Simulation summary

## orthorhombic LuSc2Pd4Si4 (Immm)
r2SCAN results
ρλ figure of merit along the worst transport axis: 29.4 ×10⁻¹⁶ Ω m²

## NbCuGa (I4/mmm)
r2SCAN results
free-carrier plasma frequency: 3.81 eV
root mean square (RMS) electron velocity on the Fermi surface: 4.49 ×10⁵ m/s
resistivity–mean free path product (ρλ): 15.9 ×10⁻¹⁶ Ω m²
lowest free-carrier plasma energy: 3.74 eV
highest plasma frequency ω_p in any direction: 3.85 eV
best-axis ρλ: 15.3 ×10⁻¹⁶ Ω m²